Calculated properties

Task: estimate the DFT-r2SCAN result for LuY15O24 (C2).
Answer: calculated E_gap 4.58 eV

Task: estimate the DFT-r2SCAN result for Sr4ZrN4 (P-1).
Answer: average self-force constant of Sr 106 N/m, average self-force constant of Zr 387 N/m and average self-force constant of N 133 N/m

Q: What does HSE06+SOC give for AgBiSCl2 (Cmcm)?
A: The undoped a-axis Seebeck coefficient at 900 K is -830 μV K⁻¹, the intrinsic Sbb(900 K) is 748 μV K⁻¹ and the Seebeck coefficient along c at zero doping and T = 900 K is 162 μV K⁻¹.

Task: estimate the DFT-r2SCAN result for CoCr2SeS3 (Imm2).
Answer: r.m.s. amplitude of vibration of cobalt parallel to the a axis at 298 K 0.081 Å, rms displacement of Co along the b axis at 298 K 0.080 Å, square root of the c-axis mean-square displacement (MSD) of Co at 298 K 0.081 Å, r.m.s. amplitude of vibration of chromium parallel to the a axis at 298 K 0.074 Å, rms displacement of Cr along the b axis at 298 K 0.074 Å and square root of the c-axis mean-square displacement (MSD) of Cr at 298 K 0.075 Å

Task: estimate the DFT-r2SCAN result for Hf5Ge3 (P63/mcm).
Answer: plasma frequency 3.1 eV, Fermi velocity vF (rms) 0.44 ×10⁶ m/s, total DOS at the Fermi level (both spins) 0.35 per eV per atom, Eliashberg coupling constant λ 0.28, λtr 0.29 and phonon energy at 50% of the integrated transport EPC strength λtr 13 meV

Task: estimate the DFT-r2SCAN result for GdNbO4 (P2/c).
Answer: dNN(Nb–O) 1.86 Å and dNN(Gd–O) 2.34 Å

Q: What does r²SCAN+rVV10 give for Sr6SbP3 (P21/m) (remark: without LO-TO splitting)?
A: The highest-frequency Γ mode without LO–TO splitting is 273 cm⁻¹.

Task: estimate the HSE06+SOC result for NbS3-I (P-1).
Answer: ratio of electrical conductivity to relaxation time at 600 K without doping 0.00040 ×10¹⁸ per Ω m s and ratio of electrical conductivity to relaxation time at 900 K without doping 0.023 ×10¹⁸ per Ω m s

Q: What does DFT-r2SCAN give for CsSbO2 (C2/c) (calculated at 300 K)?
A: The median speed of heat-carrying phonons along the lowest-κ direction is 0.95 km s⁻¹ and the median lifetime of heat-carrying phonons along the direction of lowest thermal conductivity is 5.0 ps.

Q: What does DFT-r2SCAN give for Mg2Ni3P (R-3m)?
A: The plasma frequency is 5.0 eV, the Fermi velocity vF (rms) is 0.49 ×10⁶ m/s, the total DOS at the Fermi level (both spins) is 0.52 per eV per atom, the Eliashberg coupling constant λ is 0.34, the λtr is 0.39 and the phonon energy at 50% of the integrated transport EPC strength λtr is 23 meV.

Q: What does DFT-r2SCAN give for ZnPtF6 (P-31c)?
A: The Zn-projected ⟨ωph⟩ is 186 cm⁻¹, the Pt-projected ⟨ωph⟩ is 197 cm⁻¹ and the F-projected ⟨ωph⟩ is 337 cm⁻¹.

Task: estimate the PBEsol+SOC result for LaIrSi (P213).
Answer: Eliashberg coupling constant λ 0.38, Σλ_ν/λ for the three lowest phonon branches (ν = 1–3) 23 %, superconducting Tc 0.13 K, anisotropic superconducting transition temperature 0.12 K, Tc^McMillan 0.15 K and superconducting transition temperature from the Allen–Dynes formula 0.15 K
In experiments on LaIrSi (P213), the superconducting temperature is 2.3 K (LaIrSi (ZrOS) type).

Task: estimate the r²SCAN and r²SCAN+rVV10 result for Al2TeSe2 (I41md) (remark: signs depend on the cell's orientation).
Answer: EO coefficient r33 -0.78 pm/V, EO coefficient r51 -0.53 pm/V and EO coefficient r13 -0.20 pm/V

Q: What does r²SCAN+rVV10 give for RhSbS4 (C2/m) (at 300 K)?
A: The frequency at 50% cumulative lattice thermal conductivity is 69 cm⁻¹ and the frequency at 90% cumulative lattice thermal conductivity is 143 cm⁻¹.

Task: estimate the HSE06+SOC result for electrons in InSe (I4/mmm).
Answer: maximum PF/τ at room temperature 12 ×10¹⁰ W/(m K² s), maximum PF/τ at 600 K 32 ×10¹⁰ W/(m K² s) and maximum PF/τ at 900 K 53 ×10¹⁰ W/(m K² s)

Task: estimate the DFT-r2SCAN result for Bi4MnS7 (C2/m).
Answer: maximum phonon frequency 306 cm⁻¹, highest LO phonon frequency at Γ 305 cm⁻¹, phonon band centre 150 cm⁻¹, equivalent Debye temperature for the first phonon frequency moment 288 K, maximum phonon gap width Δω_max 0 cm⁻¹ and vibrational energy at 0 K 27.9 meV/atom

Task: estimate the DFT-r2SCAN result for Ba2Cu2CoO2S2 (I4/mmm).
Answer: maximum phonon frequency 557 cm⁻¹, highest LO phonon frequency at Γ 496 cm⁻¹, phonon band centre 186 cm⁻¹, equivalent Debye temperature for the first phonon frequency moment 357 K, maximum phonon gap width Δω_max 0 cm⁻¹ and vibrational energy at 0 K 34.7 meV/atom

Task: estimate the DFT-r2SCAN result for Ca3AlP3 (Cmce) (calculated at 600 K).
Answer: cutoff frequency for 50% of the phonon heat transport in 100 nm grains 60 cm⁻¹ and cutoff frequency for 90% of the phonon heat transport in 100 nm grains 168 cm⁻¹

Q: What does DFT-r2SCAN give for ZrAs2 (Pnma)?
A: The resistivity at room temperature with current parallel to a is 40 micro-ohm cm, the b-axis resistivity at room temperature is 43 micro-ohm cm and the resistivity ρc at room temperature is 130 micro-ohm cm.

Task: estimate the DFT-r2SCAN result for Tm2AlSi2 (Immm).
Answer: ħω_p,a 3.9 eV, ħω_p,b 5.5 eV and c-axis plasma frequency 3.2 eV

Q: What does DFT-r2SCAN give for Na2W2O7 (Cmc21)?
A: The maximum longitudinal piezoelectric stress coefficient is 2.17 C/m2, the magnitude of the piezoelectric charge constant under hydrostatic pressure is 12.3 pC/N, the maximum thickness-mode electromechanical coupling coefficient k_t² is 9.3 % and the highest transverse thin-film piezoelectric coefficient e31,f is 2.34 C/m2.

Task: estimate the r²SCAN+U result for β-CoB4O7 (calculated at 600 K).
Answer: κph 10 W/mK, isotope-pure lattice thermal conductivity (LTC) 10 W/mK, κL at 100 nm grain size 7.4 W/mK, lattice heat diffusivity 2.3 mm²/s, isochoric heat capacity per unit volume 4.36 MJ/(m³ K) and heat-capacity-weighted anharmonic linewidth-to-frequency ratio in percent 1.9

Task: estimate the r²SCAN+rVV10 result for Y2ZnSe4 (Fd-3m).
Answer: specific heat cv at 298 K 0.299 J/g·K

Task: estimate the DFT-r2SCAN result for ZnGaON (Pca21).
Answer: Frohlich constant for electrons 0.613, polaronic binding energy of a conduction electron 47 meV, effective mass of the electron polaron 0.21 m0, Fröhlich polaron coupling constant for holes 1.51, E_bind of the hole polaron 117 meV and effective longitudinal optical phonon frequency 76 meV